Computed values

When an N vacancy near the interface of pseudomorphic Al0.5Ga0.5N on GaN(0001) (6.0 Å into the Al0.5Ga0.5N from interface 1, the Ga face, (0001), of GaN against Al0.5Ga0.5N, at a site bonded to 2 Al + 2 Ga) is calculated with HSE06 (remark: one site in one model; one charge is only metastable; this method missed its lab check), the ε(0/-1) − E_VBM, Al0.5Ga0.5N is 3.89 eV and the E_CBM(Al0.5Ga0.5N) − ε(0/-1) is 0.26 eV.